Computed values

Within ωB97M(2) with measured sublimation enthalpies and rev-vdW-DF2's formation energy of the solid, the reaction Ru(chd)(CO)3(g) + SiCl4(g) + H2(g) → RuSi(s) + C6H6(g) + 3 CO(g) + 4 HCl(g) (chd: 1,3-cyclohexadiene) (remark: the same calculation in ωB97M-V missed its lab check) is found to have a ΔH_rxn(298 K) of 3.76 eV.
SiH3I adsorbed on Si-terminated ZrSi2(021) (axes c < a < b) was studied in rev-vdW-DF2 (remark: this method missed its lab check), where its ΔE_ads (negative for stable adsorption) equals -0.58 eV and its ΔEf (vs. SiH4(g), HI(g), H2(g)) equals -1.23 eV.